Simulation summary

P_1 on Al(110) by r2SCAN+rVV10 -> shortest adatom–Al bond length at the saddle point of the hop with the lowest activation energy 2.25 Å, saddle-point height over the outermost atom of the clean surface, lowest-energy hopping path 1.26 Å, unsigned Hirshfeld spin moment of the adatom in the transition state for the easiest hop 0.00 μ_B